Simulation summary

[GGA-PBEsol] ordered W0.5Mo0.5O3, 2D form, ε_biax = +2.4% in plane (remark: doubtful): average in-plane stress (tensile positive) = 4.159 N/m
[GGA-PBEsol] carbon, 2D form, ε_biax = +1% in plane: average in-plane stress (tensile positive) = 4.069 N/m
[GGA-PBEsol] Hf2VSe6, 2D form, ε_biax = +1.2% in plane: average in-plane stress (tensile positive) = 1.351 N/m
[RPBE] ZrTiSe4, sheet, +2% biaxial strain in its plane: average in-plane stress (tensile positive) = 1.365 N/m
[WC] HfZrTe2Se2, 2D form, ε_biax = +1.6% in plane: average in-plane stress (tensile positive) = 1.145 N/m